Calculated properties

[DFT (r2SCAN)] amorphous phase of In-Ga-Zn-O with 4:1:1 cation stoichiometry, O atom (neighbours Ga at 1.82 Å (which has 4 O), In at 2.08 Å (5 O), In at 2.11 Å (4 O); 2.57 Å from the defect) at an O vacancy (charge 0; the missing O was bonded to 2 In and 1 Ga; nearest metals In at 1.3 Å, In at 1.9 Å, Ga at 2.6 Å, Zn at 3.1 Å and In at 3.9 Å) (remark: not checked against measurements; a learned potential made the glass; with the core hole its sign may differ): initial-state O 1s core-level shift (CLS) from the mean O binding energy in the defect-free film = -0.16 eV, defect-induced initial-state shift in the O 1s binding energy of the same atom = 0.39 eV
[DFT (r2SCAN)] amorphous phase of In-Ga-Zn-O with 1:3:2 cation stoichiometry, O atom (bonded to 3 Ga; 3.63 Å from the defect) at interstitial H (charge +1; as a hydroxyl; nearest metals Ga at 2.4 Å, Zn at 2.6 Å, In at 3.0 Å, Ga at 3.1 Å and Zn at 3.3 Å) (remark: not checked against measurements; a learned potential made the glass; without the cell's charged background, about 0.2 eV higher per unit of positive charge; with the core hole its sign may differ): initial-state O 1s core-level shift (CLS) from the mean O binding energy in the defect-free film = 0.40 eV, defect-induced initial-state shift in the O 1s binding energy of the same atom = 0.07 eV
[DFT (r2SCAN)] amorphous In-Ga oxide (In:Ga = 2:1), O atom (bonded to 4 In; 3.74 Å from the defect) at interstitial H (charge +1; as a hydroxyl; nearest metals Ga at 2.4 Å, Ga at 2.4 Å, Ga at 2.4 Å, In at 2.8 Å and In at 2.9 Å) (remark: not checked against measurements; a learned potential made the glass; without the cell's charged background, about 0.2 eV higher per unit of positive charge; with the core hole its sign may differ): initial-state O 1s core-level shift (CLS) from the mean O binding energy in the defect-free film = 0.24 eV, defect-induced initial-state shift in the O 1s binding energy of the same atom = 0.16 eV
[DFT (r2SCAN)] Ga-Zn-O in the amorphous phase (Ga:Zn at. ratio 5:1), O atom (bonded to 2 Ga and 1 Zn; 3.27 Å from the defect) at an O vacancy (charge +2; the missing O was bonded to 3 Ga; nearest metals Ga at 2.6 Å, Ga at 2.7 Å, Ga at 2.8 Å, Ga at 3.0 Å and Ga at 3.4 Å) (remark: not checked against measurements; a learned potential made the glass; without the cell's charged background, about 0.2 eV higher per unit of positive charge; with the core hole its sign may differ): initial-state O 1s core-level shift (CLS) from the mean O binding energy in the defect-free film = 0.13 eV, defect-induced initial-state shift in the O 1s binding energy of the same atom = -0.11 eV
[DFT (r2SCAN)] In-Ga-O in the amorphous phase (In:Ga at. ratio 1:2), O atom (bonded to 2 In and 1 Ga; 3.54 Å from the defect) at interstitial H (charge +1; as a hydroxyl; nearest metals Ga at 2.3 Å, Ga at 2.7 Å, In at 2.7 Å, Ga at 2.8 Å and Ga at 2.9 Å) (remark: not checked against measurements; a learned potential made the glass; includes a lasting rearrangement of the glass; without the cell's charged background, about 0.2 eV higher per unit of positive charge; with the core hole its sign may differ): initial-state O 1s core-level shift (CLS) from the mean O binding energy in the defect-free film = 0.08 eV, defect-induced initial-state shift in the O 1s binding energy of the same atom = 0.20 eV
[DFT (r2SCAN)] amorphous phase of In-Ga-Zn-O with 1:4:1 cation stoichiometry, O atom (bonded to 1 In and 2 Ga; 3.21 Å from the defect) at interstitial H (charge -1; as a hydroxyl; nearest metals Ga at 2.4 Å, Zn at 2.5 Å, Ga at 2.8 Å, In at 2.8 Å and Zn at 3.0 Å) (remark: not checked against measurements; a learned potential made the glass; metals trap two of the electrons, and in HSE06 such forms are almost never as stable as charge +1; without the cell's charged background, about 0.2 eV higher per unit of positive charge; with the core hole its sign may differ): initial-state O 1s core-level shift (CLS) from the mean O binding energy in the defect-free film = -0.06 eV, defect-induced initial-state shift in the O 1s binding energy of the same atom = -0.17 eV
[DFT (r2SCAN)] amorphous phase of In-Ga-Zn-O with 1:1:2 cation stoichiometry, O atom (bonded to 3 In; to 4 In without the defect; 2.98 Å from the defect) at an O vacancy holding one H (charge -1; as H on metal; the missing O was bonded to 2 In and 2 Zn; nearest metals Zn at 1.7 Å, Zn at 2.0 Å, In at 2.1 Å, In at 2.1 Å and In at 3.1 Å) (remark: not checked against measurements; a learned potential made the glass; it may ionize in a larger cell; metals trap two of the electrons, and in HSE06 such forms are almost never as stable as charge +1; without the cell's charged background, about 0.2 eV higher per unit of positive charge; with the core hole its sign may differ): initial-state O 1s core-level shift (CLS) from the mean O binding energy in the defect-free film = -0.47 eV, defect-induced initial-state shift in the O 1s binding energy of the same atom = -0.14 eV
[DFT (r2SCAN)] amorphous In-Ga oxide (In:Ga = 3:1), O atom (bonded to 3 In and 1 Ga; 3.41 Å from the defect) at interstitial H (charge +1; as a hydroxyl; nearest metals Ga at 2.4 Å, In at 2.6 Å, In at 2.7 Å, In at 3.4 Å and In at 3.6 Å) (remark: not checked against measurements; a learned potential made the glass; without the cell's charged background, about 0.2 eV higher per unit of positive charge; with the core hole its sign may differ): initial-state O 1s core-level shift (CLS) from the mean O binding energy in the defect-free film = 0.07 eV, defect-induced initial-state shift in the O 1s binding energy of the same atom = 0.14 eV